DFT results

Crystal, Space group, Case, Theory, Result, expt.
chalcopyrite copper aluminum ditelluride, -, -, HSEsol, theoretical minimum direct band gap 2.24 eV; theoretical fundamental gap including spin–orbit effects 2.03 eV; mass density 5.35 g/cm3; formation energy with respect to competing phases -70 meV/atom, "band gap 2.06 eV (chalcopyrite, 300 K), band gap 2.06 eV (approximate), density 5.5 g/cm³ (chalcopyrite)"
FeThI4Cl2, C2/m, -, r²SCAN+U, theoretical minimum direct band gap 2.36 eV, -
LiSb3O4Br2, Amm2, -, hybrid DFT (HSE06), theoretical minimum direct band gap 3.50 eV, -
CaNb2N4, Pc, -, hybrid DFT (HSE06), theoretical minimum direct band gap 2.61 eV, -
Cs2RaSbBr, P3m1, non-spin-polarized, r²SCAN+rVV10, theoretical minimum direct band gap 0.94 eV, -
K2LiGaN2, Ibam, -, hybrid DFT (HSE06), theoretical minimum direct band gap 2.63 eV, -
MgBe2O3, Imm2, -, hybrid DFT (HSE06), theoretical minimum direct band gap 6.88 eV; mass density 3.04 g/cm3, -
Ba2MgF6, P-3m1, -, hybrid DFT (HSE06), theoretical minimum direct band gap 9.84 eV, -
lead sulfide, R3, -, hybrid DFT (HSE06), theoretical minimum direct band gap 2.02 eV, "PbS (rocksalt, Fm-3m): smallest direct gap 0.41 eV (300 K)"
NaCl-type sodium bromide, -, -, DFT (PBE), theoretical minimum direct band gap 4.07 eV, "band gap 7.5 eV (NaCl structure, approximate value)"
Li2SiTeO6, P-31c, -, hybrid DFT (HSE06), theoretical minimum direct band gap 5.98 eV, -
disilicon dinitride oxide, P42/m, -, hybrid DFT (HSE06), theoretical minimum direct band gap 7.09 eV, -